Computed values

Crystal  Space group  Case  Theory  Computed E_g [eV]
Ge5N8Si  I-4, no. 82  +1.5% biaxial strain in the (001) plane, other dimensions held  PBE0  4.01